Simulation summary

crystal & system & method & remark & NQCC C_Q for ¹⁷O [MHz] \\
\hline
reduced-density amorphous InGaZnO4 (ρ = 5.53 g cm⁻³) & O atom (bonded to 3 Ga and 1 Zn; 3.69 Å from the defect) at interstitial H (charge -1; as H on metal; nearest metals Zn at 1.6 Å, Zn at 1.7 Å, In at 3.2 Å, In at 3.4 Å and Zn at 3.4 Å) & LAK on r²SCAN geometries & such values missed their lab check; a learned potential made the glass; usually not the lowest form at this charge & 3.62 \\